{"formula": "Nb(110) on MgF2(100) (rutile structure)", "xc": "r2SCAN+rVV10 with HSE06 band edges", "n-type SBH [eV]": 2.34}
{"formula": "R-3m PtCoO2(0001) on C2/m Sc2Si2O7(110)", "xc": "r2SCAN+rVV10 with HSE06 band edges", "remark": "this method failed a lab check: a barrier's change between two metals on one substrate", "n-type SBH [eV]": 2.67, "p-type SBH [eV]": 3.72}
{"formula": "Pd5B2(100) [C2/c]/SiC(110) [F-43m] contact", "xc": "r2SCAN+rVV10 with HSE06 band edges", "remark": "this method failed a lab check: a barrier's change between two metals on one substrate", "n-type SBH [eV]": 0.553, "p-type SBH [eV]": 1.67}
{"formula": "W(100) [Im-3m]/MgSe2(100) [Pa-3] contact", "xc": "r2SCAN+rVV10 with HSE06 band edges", "remark": "this method failed a lab check: a barrier's change between two metals on one substrate", "n-type SBH [eV]": 0.728, "p-type SBH [eV]": 1.94}
{"formula": "Ag(100) [Fm-3m]/MgF2(100) [P42/mnm] contact", "xc": "r2SCAN+rVV10 with HSE06 band edges", "remark": "this method failed a lab check: a barrier's change between two metals on one substrate", "n-type SBH [eV]": 2.36, "p-type SBH [eV]": 7.27}
{"formula": "BaAg5(11-21) [P6/mmm]/CaWO4(001) [I41/a] contact", "xc": "r2SCAN+rVV10 with HSE06 band edges", "remark": "this method failed a lab check: a barrier's change between two metals on one substrate", "n-type SBH [eV]": 0.480, "p-type SBH [eV]": 5.10}
{"formula": "Fm-3m Pd(111) on Pnma GeS(100)", "xc": "r2SCAN+rVV10 with HSE06 band edges", "remark": "this method failed a lab check: a barrier's change between two metals on one substrate", "n-type SBH [eV]": 0.834, "p-type SBH [eV]": 0.854}
{"formula": "NdZn(110) [Pm-3m]/Sr3BiN(110) [Pm-3m] contact", "xc": "r2SCAN+rVV10 with HSE06 band edges", "remark": "this method failed a lab check: a barrier's change between two metals on one substrate; 4f levels left out", "n-type SBH [eV]": 0.0463}
{"formula": "Nb(111) [Im-3m]/Lu2SiO5(11-1) [C2/c] contact", "xc": "r2SCAN+rVV10 with HSE06 band edges", "remark": "this method failed a lab check: a barrier's change between two metals on one substrate", "n-type SBH [eV]": 2.00, "p-type SBH [eV]": 4.52}
{"formula": "monolayer ZrSe3 on a Sb(0001) electrode", "xc": "r2SCAN+rVV10 with HSE06 band edges", "remark": "this method failed a lab check: a barrier's change between two contacts, against spectra", "n-type SBH [eV]": 0.528, "p-type SBH [eV]": 0.696}
{"formula": "Ag(100) [Fm-3m]/GeS(100) [Pnma] contact, lattice match 2", "xc": "r2SCAN+rVV10 with HSE06 band edges", "remark": "this method failed a lab check: a barrier's change between two metals on one substrate", "n-type SBH [eV]": 0.579, "p-type SBH [eV]": 1.11}
{"formula": "CuZn(110) bonded to Na2O(111)", "xc": "r2SCAN+rVV10 with HSE06 band edges", "n-type SBH [eV]": 2.55}
{"formula": "interface between Sr and CdS(10-10)", "xc": "r2SCAN with HSE06 band edges", "remark": "this method failed a lab check: a barrier's change between two contacts on one III–V crystal; this method failed a lab check: a barrier's change between two nitrides or other such compounds on Si or Ge", "n-type SBH [eV]": -0.0942, "p-type SBH [eV]": 2.26}
{"formula": "Pm-3m HoMg(110) on Pnma Sb2S3(101), fit 2", "xc": "r2SCAN+rVV10 with HSE06 band edges", "remark": "this method failed a lab check: a barrier's change between two metals on one substrate; 4f levels left out", "n-type SBH [eV]": 1.03, "p-type SBH [eV]": 0.759}
{"formula": "monolayer MoS2 on a Mo(100) electrode", "xc": "r2SCAN+rVV10 with HSE06 band edges", "remark": "the sheet didn't stay whole; this method failed a lab check: a barrier's change between two contacts, against spectra", "n-type SBH [eV]": 0.729, "p-type SBH [eV]": 1.35}
{"formula": "Fd-3m HfMo2(110) on R-3m NaInSe2(01-12)", "xc": "r2SCAN+rVV10 with HSE06 band edges", "remark": "this method failed a lab check: a barrier's change between two metals on one substrate", "n-type SBH [eV]": -0.0642, "p-type SBH [eV]": 1.85}
{"formula": "Fm-3m Pt(100) on Pnma Sb2S3(101), fit 3", "experimental value": "Pt on Sb2S3: Schottky barrier for electrons = 0.59 eV (n-type, chemically deposited polycrystalline film, measured at 1 MHz)", "xc": "r2SCAN+rVV10 with HSE06 band edges", "remark": "this method failed a lab check: a barrier's change between two metals on one substrate", "n-type SBH [eV]": 1.08, "p-type SBH [eV]": 0.702}
{"formula": "ThTe(110) [Pm-3m]/AlP(110) [F-43m] contact", "xc": "r2SCAN+rVV10 with HSE06 band edges", "remark": "this method failed a lab check: a barrier's change between two metals on one substrate", "n-type SBH [eV]": 0.131, "p-type SBH [eV]": 2.13}
{"formula": "Pm-3m YPt3(100) on P212121 BeO2H2(001)", "xc": "r2SCAN+rVV10 with HSE06 band edges", "remark": "this method failed a lab check: a barrier's change between two metals on one substrate", "n-type SBH [eV]": 2.42, "p-type SBH [eV]": 5.18}
{"formula": "TiAl(101) bonded to baddeleyite-structured ZrO2(−111)", "xc": "r2SCAN+rVV10 with HSE06 band edges", "n-type SBH [eV]": 1.20}
{"formula": "Ru2Si(100) [Pnma]/Bi2S3(100) [Pnma] contact", "xc": "r2SCAN+rVV10 with HSE06 band edges", "remark": "this method failed a lab check: a barrier's change between two metals on one substrate", "n-type SBH [eV]": -0.0157, "p-type SBH [eV]": 1.64}
{"formula": "Au on Si(001)", "experimental value": "Au on Si: Schottky barrier for electrons = 0.83 eV (single crystal, (100) face, 290 K, collector diode of spin-valve transistor), Schottky barrier for holes = 0.34 eV (p-type Si)", "xc": "r2SCAN with HSE06 band edges", "n-type SBH [eV]": 0.733, "p-type SBH [eV]": 0.386}
{"formula": "Cu(111) [Fm-3m]/InGaO3(0001) [P63/mmc] contact", "xc": "r2SCAN+rVV10 with HSE06 band edges", "remark": "this method failed a lab check: a barrier's change between two metals on one substrate", "n-type SBH [eV]": -0.233, "p-type SBH [eV]": 3.53}
{"formula": "interface between Sb and CdS(10-10)", "xc": "r2SCAN with HSE06 band edges", "remark": "this method failed a lab check: a barrier's change between two contacts on one III–V crystal; this method failed a lab check: a barrier's change between two nitrides or other such compounds on Si or Ge", "n-type SBH [eV]": 0.457, "p-type SBH [eV]": 1.71}
{"formula": "MoSi2(001) [I4/mmm]/Cu2GeS3(010) [Cc] contact", "xc": "r2SCAN+rVV10 with HSE06 band edges", "remark": "this method failed a lab check: a barrier's change between two metals on one substrate", "n-type SBH [eV]": 0.421, "p-type SBH [eV]": 0.810}
{"formula": "monolayer GaTe on a Ti(10-10) electrode", "xc": "r2SCAN+rVV10 with HSE06 band edges", "remark": "the sheet didn't stay whole; this method failed a lab check: a barrier's change between two contacts, against spectra", "n-type SBH [eV]": 1.27, "p-type SBH [eV]": 0.850}
{"formula": "HfIr3(110) [Pm-3m]/ScPtSb(110) [F-43m] contact", "xc": "r2SCAN+rVV10 with HSE06 band edges", "remark": "this method failed a lab check: a barrier's change between two metals on one substrate", "n-type SBH [eV]": 0.978, "p-type SBH [eV]": -0.201}
{"formula": "P-3m1 Sb2Te(0001) on Cmc21 Si2N2O(100)", "xc": "r2SCAN+rVV10 with HSE06 band edges", "remark": "this method failed a lab check: a barrier's change between two metals on one substrate", "n-type SBH [eV]": 3.31, "p-type SBH [eV]": 3.34}
{"formula": "interface between Pt and In2AsP(110)", "xc": "r2SCAN with HSE06 band edges", "remark": "this method failed a lab check: a barrier's change between two contacts on one III–V crystal; this method failed a lab check: a barrier's change between two nitrides or other such compounds on Si or Ge", "n-type SBH [eV]": 0.0371, "p-type SBH [eV]": 0.714}
{"formula": "NbRu(111) [P4/mmm]/Sr3As4(010) [Fdd2] contact", "xc": "r2SCAN+rVV10 with HSE06 band edges", "remark": "this method failed a lab check: a barrier's change between two metals on one substrate", "n-type SBH [eV]": 0.343, "p-type SBH [eV]": 0.787}
{"formula": "Ni(001) bonded to ThO2(111)", "xc": "r2SCAN+rVV10 with HSE06 band edges", "n-type SBH [eV]": 2.56}
{"formula": "MgAg(110) [Pm-3m]/KSmS2(10-14) [R-3m] contact, lattice match 2", "xc": "r2SCAN+rVV10 with HSE06 band edges", "remark": "this method failed a lab check: a barrier's change between two metals on one substrate; 4f levels left out", "n-type SBH [eV]": 0.426, "p-type SBH [eV]": 2.66}